Calculated properties

formula & system & functional & remark & overall free-energy barrier ΔG‡ (25 °C, largest climb from the reactants or any earlier minimum) [kJ/mol] \\
\hline
the aqueous oxidation of the Si-Si bond of SiH3-SiH3 (a cluster model of silicon) by HO2⁻ & 2 further explicit waters, etchant at 1 mol/L, an alternative to the lowest path found, multistep oxidation & ωB97M-V/C-PCM//B3LYP-D4 & this method missed its lab check & 48.4 \\